crystal & space group & system & theory & result \\
\hline
PtSnMoS$_6$ & P3m1, trigonal & - & r2SCAN+rVV10 & mass density 5.549 g/cc; average nearest-neighbor distance 2.457 Å; lattice parameter a 3.497 Å; lattice parameter c 17.01 Å; mean distance d$_{avg}$ of the 3 nearest atoms from the S site 2.458 Å \\
Nb$_{10}$PdPt & C2/m, monoclinic & - & DFT (r2SCAN) & mass density 9.778 g/cc; average nearest-neighbor distance 2.791 Å; lattice parameter a 9.256 Å; b-axis lattice constant 6.677 Å; lattice parameter c 7.146 Å; β (conventional cell) 108.9 ° \\
NiPt3Te4 & Fmmm & - & DFT (r2SCAN) & mass density 9.303 g/cc; average nearest-neighbor distance 2.544 Å; lattice parameter a 7.755 Å; b-axis lattice constant 7.909 Å; lattice parameter c 13.44 Å; mean distance d$_{avg}$ of the 4 nearest atoms from the Te site 2.580 Å \\
MnPd$_3$Ni$_4$ & I4/mmm, tetragonal & - & DFT (PBEsol) & mass density 10.24 g/cc; average nearest-neighbor distance 2.570 Å; lattice parameter a 3.695 Å; lattice parameter c 14.46 Å; mean distance d$_{avg}$ of the 12 nearest atoms from the Mn site 2.581 Å \\
MgNiAgIn & P-42m & - & DFT (r2SCAN) & mass density 7.691 g/cc; average nearest-neighbor distance 2.739 Å; lattice parameter a 6.332 Å; lattice parameter c 6.583 Å; mean distance d$_{avg}$ of the 12 nearest atoms from the Ni site 2.889 Å \\
tetragonal MoFePb2O6 & #87 & - & DFT (r2SCAN) & mass density 8.766 g/cc; average nearest-neighbor distance 2.097 Å; lattice parameter a 5.597 Å; lattice parameter c 8.009 Å; mean distance d$_{avg}$ of the 12 nearest atoms from the Pb site 2.814 Å \\
BaGa$_2$GeO$_6$ & R3, rhombohedral & R3 order with 33% unlike pairs & hybrid DFT (HSE06) & mass density 5.175 g/cc; average nearest-neighbor distance 1.974 Å; lattice parameter a 5.059 Å; lattice parameter c 38.69 Å \\
NiAg$_3$O$_6$ & Cmmm, orthorhombic & - & DFT (r2SCAN) & mass density 6.381 g/cc; average nearest-neighbor distance 1.957 Å; lattice parameter a 8.126 Å; b-axis lattice constant 10.49 Å; lattice parameter c 2.921 Å; mean distance d$_{avg}$ of the 4 nearest atoms from the Ag site 2.007 Å \\
W$_6$TeS$_3$ & Amm2, orthorhombic & - & r2SCAN+rVV10 & mass density 12.47 g/cc; average nearest-neighbor distance 2.540 Å; lattice parameter a 4.227 Å; b-axis lattice constant 4.216 Å; lattice parameter c 19.82 Å; mean distance d$_{avg}$ of the 8 nearest atoms from the Te site 2.979 Å \\
TaFeIrNi & Pmmm, orthorhombic & - & DFT (PBEsol) & mass density 15.57 g/cc; average nearest-neighbor distance 2.623 Å; lattice parameter a 3.693 Å; b-axis lattice constant 3.726 Å; lattice parameter c 3.780 Å; mean distance d$_{avg}$ of the 12 nearest atoms from the Fe site 2.640 Å \\
CaCuAs & I4$_1$md, tetragonal & - & DFT (r2SCAN) & mass density 4.894 g/cc; average nearest-neighbor distance 2.632 Å; lattice parameter a 4.114 Å; lattice parameter c 14.32 Å; minimum distance from Cu to any other atom 2.377 Å \\
Ca$_5$Bi$_2$O$_2$ & P4/mmm, tetragonal & - & DFT (r2SCAN) & mass density 4.959 g/cc; average nearest-neighbor distance 2.563 Å; lattice parameter a 4.784 Å; lattice parameter c 9.515 Å; mean distance d$_{avg}$ of the 2 nearest atoms from the Ca site 2.390 Å \\